First-principles data

1. strontium vanadate chlorapatite (ClO$_{12}$Sr$_{5}$V$_{3}$): Boltzmann equation in r²SCAN share of the lattice thermal conductivity that is tunnelling between modes at 300 K by the Boltzmann equation in r2SCAN 53.36 %, ratio of the best direction's lattice thermal conductivity to the worst's at 300 K by the Boltzmann equation in r2SCAN 1.23, lattice thermal conductivity in its worst direction at 300 K by the Boltzmann equation in r2SCAN 0.93 W/(m K), mean width of the phonons, as a share of their frequency, at 300 K by the Boltzmann equation in r2SCAN 7.04 %, mean lattice thermal conductivity at 300 K by the Boltzmann equation in r2SCAN 1.00 W/(m K), mean lattice thermal conductivity in r2SCAN at 300 K in grains of 20 nm 0.837 W/(m K)
2. Bi$_{10}$Te$_{3}$ (#166): Boltzmann equation in r²SCAN+rVV10 share of the lattice thermal conductivity that is tunnelling between modes at 300 K by the Boltzmann equation in r2SCAN 8.92 %, mean width of the phonons, as a share of their frequency, in r2SCAN with dispersion forces at 300 K 1.4 %
3. Al$_{2}$BeN$_{4}$Si (#121): Boltzmann equation in r²SCAN share of the lattice thermal conductivity that is tunnelling between modes at 300 K by the Boltzmann equation in r2SCAN 0.29 %, ratio of the best direction's lattice thermal conductivity to the worst's at 300 K by the Boltzmann equation in r2SCAN 1.16, lattice thermal conductivity in r2SCAN at 300 K in the worst direction 102 W/(m K), mean width of the phonons, as a share of their frequency, at 300 K by the Boltzmann equation in r2SCAN 0.25 %, mean lattice thermal conductivity at 300 K by the Boltzmann equation in r2SCAN 107.46 W/(m K)
4. BaFMgSb (#129): Boltzmann equation in r²SCAN share of the lattice thermal conductivity that is tunnelling between modes at 300 K by the Boltzmann equation in r2SCAN 2.68 %, ratio of the best direction's lattice thermal conductivity to the worst's at 300 K by the Boltzmann equation in r2SCAN 1.73, lattice thermal conductivity in its worst direction at 300 K by the Boltzmann equation in r2SCAN 2.49 W/(m K), mean width of the phonons, as a share of their frequency, at 300 K by the Boltzmann equation in r2SCAN 1.92 %, mean lattice thermal conductivity in r2SCAN at 300 K 3.7 W/(m K)
5. Zr8O2N3 (C2/m): Boltzmann equation in r²SCAN share of the lattice thermal conductivity that is tunnelling between modes at 300 K by the Boltzmann equation in r2SCAN 1.00 %, mean width of the phonons, as a share of their frequency, at 300 K by the Boltzmann equation in r2SCAN 0.50 %
6. Te$_{4}$Zr (#124): Boltzmann equation in r²SCAN share of the lattice thermal conductivity that is tunnelling between modes at 300 K by the Boltzmann equation in r2SCAN 2.01 %, mean width of the phonons, as a share of their frequency, in r2SCAN at 300 K 1.4 %
7. OTeZr (#129): Boltzmann equation in r²SCAN+rVV10 share of the lattice thermal conductivity that is tunnelling between modes at 300 K by the Boltzmann equation in r2SCAN 1.10 %, ratio of the best direction's lattice thermal conductivity to the worst's at 300 K by the Boltzmann equation in r2SCAN 6.50, lattice thermal conductivity in its worst direction at 300 K by the Boltzmann equation in r2SCAN 2.09 W/(m K), mean width of the phonons, as a share of their frequency, at 300 K by the Boltzmann equation in r2SCAN 1.75 %, mean lattice thermal conductivity at 300 K by the Boltzmann equation in r2SCAN 9.77 W/(m K)
8. Hf2(CN2)N2 (P-3m1): Boltzmann equation in r²SCAN share of the lattice thermal conductivity that is tunnelling between modes at 300 K by the Boltzmann equation in r2SCAN 5.75 %, ratio of the best direction's lattice thermal conductivity to the worst's at 300 K by the Boltzmann equation in r2SCAN 1.24, lattice thermal conductivity in its worst direction at 300 K by the Boltzmann equation in r2SCAN 3.11 W/(m K), mean width of the phonons, as a share of their frequency, at 300 K by the Boltzmann equation in r2SCAN 3.62 %, mean lattice thermal conductivity in r2SCAN at 300 K 3.6 W/(m K)